With r²SCAN, we obtain for an In atom (bonded to 6 O; 3.24 Å from the defect) at interstitial H (charge -1; as a hydroxyl; nearest metals Zn at 2.3 Å, Ga at 2.5 Å, Zn at 2.8 Å, Ga at 2.9 Å and Ga at 3.2 Å) in non-crystalline InGaZnO<sub>4</sub> (remark: such values missed their lab check, which had only other elements; a learned potential made the glass; it may ionize in a larger cell; metals trap two of the electrons, and in HSE06 such forms are almost never as stable as charge +1; includes a lasting rearrangement of the glass) a quadrupole coupling C_Q of ¹¹⁵In of 232 MHz and a field-gradient asymmetry η of 0.32.

Calculations on an In atom (bonded to 5 O; 3.67 Å from the defect) at interstitial H (charge -1; as a hydroxyl; nearest metals In at 2.4 Å, In at 2.5 Å, Ga at 2.9 Å, Ga at 2.9 Å and In at 3.1 Å) in amorphous In-Ga-Zn oxide (In:Ga:Zn = 4:2:3) with HSE06 on r2SCAN geometries (remark: such values missed their lab check, which had only other elements; a learned potential made the glass; it may ionize in a larger cell; metals trap two of the electrons, and in HSE06 such forms are almost never as stable as charge +1; includes a lasting rearrangement of the glass) yield a quadrupole coupling C_Q of ¹¹⁵In of 120 MHz.